Q: What does PBEsol give for In₃As₂Sb (space group P3m1)?
A: The formation energy is -0.13 eV/atom.

Task: estimate the LDA result for NiPb₃Te₄ (space group R3m).
Answer: formation energy -0.04 eV/atom

Q: What does r2SCAN give for Al₂CuNi (space group P4/mmm) (remark: doubtful: it includes the strain energy of another functional's geometry)?
A: The formation energy is -0.48 eV/atom.

Q: What does PBE give for DyMnSi3 (space group Cmmm)?
A: The formation energy is -0.43 eV/atom.

Task: estimate the revTPSS result for In3Al (space group I4/mmm) (remark: doubtful: it includes the strain energy of another functional's geometry).
Answer: formation energy 0.11 eV/atom

Task: estimate the MACE-MPA-0+D3(BJ) (machine-learned potential) result for ordered Ge₁.₅Si₁.₅N₄ (space group R3).
Answer: formation energy -0.64 eV/atom

Q: What does PBEsol give for ordered Na₀.₅Li₀.₅S (space group P6₃/mmc)?
A: The formation energy is -0.90 eV/atom.

Q: What does SevenNet-l3i5 (machine-learned potential) give for Ge7C3 (space group Imm2) (remark: doubtful: it relaxed to a cell whose proportions differ from the given one's by over 8%)?
A: The formation energy is 0.38 eV/atom.

Q: What does MACE-MPA-0 (machine-learned potential) give for ordered In₂Se₀.₇₅S₀.₂₅ (space group P3m1) (remark: doubtful: it includes the strain energy of another functional's geometry)?
A: The formation energy is -0.29 eV/atom.

Q: What does RPBE give for ordered Mg₀.₂₅Cd₀.₂₅Zn₀.₅O (space group P3m1) (ordered, space group P3m1, 10% unlike pairs) (remark: doubtful: it includes the strain energy of another functional's geometry)?
A: The formation energy is -1.46 eV/atom.

Q: What does PBE give for G-phase Co₁₆Sc₆Si₇?
A: The formation energy is -0.64 eV/atom.

Task: estimate the LAK result for SnAlZn₃Pt₃ (space group Amm2) (remark: doubtful: it includes the strain energy of another functional's geometry).
Answer: formation energy -0.41 eV/atom